Simulation summary

Q: What does GGA-PBEsol give for tetragonal MoCoCu2 [P4/mmm, no. 123] (lattice parameters set to MoCoNi2 values)?
A: The total magnetic moment per atom is 0.00 μB/atom.

Task: estimate the r²SCAN result for trigonal Y2Pd6In [P-3m1, no. 164].
Answer: bulk modulus B 122 GPa

Q: What does HSE06 give for trigonal BiMn2F9 [P-3m1, no. 164]?
A: The largest local spin magnetic moment μ_spin is 3.926 μB.

Q: What does GGA-PBEsol give for trigonal Hf3ZrC2Te2 [P3m1, no. 156]?
A: The density of states within about 0.2 eV of the Fermi energy is 0.226 states/eV per atom, the G_Hill is 105.5 GPa, the VRH-averaged elastic modulus E is 257.5 GPa, the single-crystal elastic constant C11 is 272.6 GPa, the single-crystal elastic constant C12 is 80.42 GPa and the single-crystal elastic constant C13 is 97.32 GPa.

Q: What does r²SCAN give for orthorhombic NbMoTi2O8 [C222, no. 21]?
A: The V/N is 12.3 Å³ per atom.

Task: estimate the r²SCAN result for cubic FeAu7 [Fm-3m, no. 225].
Answer: theoretical band gap Eg 0.00 eV

Task: estimate the r²SCAN result for monoclinic Co4PdPt3 [Cm, no. 8].
Answer: total magnetic moment per atom 1.22 μB/atom

Task: estimate the r²SCAN result for hexagonal ScAuGa [P-62m, no. 189].
Answer: ΔHf -0.81 eV/atom

Q: What does r²SCAN give for orthorhombic Sc8Ru6CoRh [Cmmm, no. 65] (uniaxial strain ε = +4.5% along [010])?
A: The a is 6.306 angstrom, the b lattice parameter is 13.33 angstrom, the lattice parameter c is 6.311 angstrom, the ρ_calc is 7.063 g/cm^3, the average distance from each atom to its closest neighbor is 2.777 angstrom and the minimum first-shell distance around Ru is 2.772 angstrom.

Q: What does HSE06+D3 give for rhombohedral As2O3 (arsenic trioxide) [R3m, no. 160] (ε = -3% along [1-100], all other strain components zero)?
A: The theoretical band gap Eg is 4.66 eV.
As measured, unstrained As2O3 (phase not stated) has a band gap of 4.0 eV.

Task: estimate the HSE06 result for delafossite AgAlO2 [R-3m].
Answer: theoretical lowest direct band-gap energy E_dir 4.200 eV

Task: estimate the r²SCAN result for Rh4Sb4SeS3 [R3] (+1.5% biaxial strain in the (0001) plane) (remark: doubtful).
Answer: effective mass of electrons 1.93 mₑ